DFT results

Calculations on Ru solute at the Σ5(210)[001] STGB in fcc Rh (solute concentration at the boundary of 1 atom/0.81 nm²) with DFT (PBEsol) (remark: the same calculation in r2SCAN missed its lab check) yield a segregation energy at the preferred site with respect to the substitutional position in bulk Rh (negative = exothermic) of -0.05 eV.

With CCSD(T)//PBE0-D3(BJ), we obtain for the gas-phase reaction LaCp3 + NH3 → LaCp2(NH2) + CpH (remark: not checked against measurements) a ΔrH(298 K) of 130.9 kJ/mol.

With ωB97X-D3(BJ), we obtain for the gas-phase oxidative addition Rh(C2H4)Cp + SiH2Cl2 → RhH(SiHCl2)(C2H4)Cp a Hirshfeld charge on Rh in the product of 0.29 e.

Calculations on an arsenic-for-silicon substitution neighboring a fluorine-for-oxygen substitution in α-quartz silicon(IV) oxide (P3_221, #154) (charge +1, spin 1/2, about C1 symmetry, nucleus: O with 2 Si at 1.61 to 1.63 Å, 3.13 Å from the atom with the most spin) with DD-PBE0 on HSE06 geometries (remark: this charge is never the stable one) yield a ¹⁷O hyperfine coupling (Axx + Ayy + Azz)/3 of -4.60 MHz, an anisotropic ¹⁷O hyperfine coupling constant b (A∥ = a + 2b) of -1.54 MHz, an oxygen-17 quadrupole coupling constant (QCC) of -5.29 MHz and a local spin population from Voronoi analysis of 0.012 electrons.